First-principles data

According to DFT-r2SCAN, AgNTi2 (No. 166) has a product of resistivity and electron mean free path along the least favourable axis of 60.9 ×10⁻¹⁶ Ω m².

According to r2SCAN+rVV10, FrPt2Te3 (No. 166) has a mean Bader atomic volume of francium of 42.7 Å^3, a mean Bader atomic volume of platinum of 23.7 Å^3 and a mean Bader atomic volume of tellurium of 36.2 Å^3.

According to DFT-r2SCAN, Ca3Ni4P4 (Immm) has a ⟨ε_2^inter⟩ (800–2500 nm) of 20.

At the r2SCAN+rVV10 level, BrCs5H4 (No. 12) shows an energy spacing of the two uppermost valence bands of 0.09 eV.

According to r2SCAN+rVV10, GaI6Rb5 (No. 12) has a ΔE_hull of 49 meV per atom, a cohesive energy per atom of 2.78 eV atom⁻¹, a D_calc of 3.77 g cm⁻³ and a formation energy with SOC of -1.442 eV atom⁻¹.

According to DFT-r2SCAN, Pd5Pt4Si4 (I4/m) has a hyperbolic bandwidth of 0.00 eV and a ⟨ε_2^inter⟩ (800–2500 nm) of 40.

At the r2SCAN+rVV10 level, LiNa4Pa3Se8 (No. 166) shows a Fermi-level DOS including spin-orbit effects of 0.50 per eV per atom.

At the DFT-r2SCAN level, Ru6Sc5V (No. 65) shows a mean Bader atomic volume of scandium of 9.8 Å^3, a mean Bader atomic volume of vanadium of 10.4 Å^3 and a mean Bader atomic volume of ruthenium of 21.5 Å^3.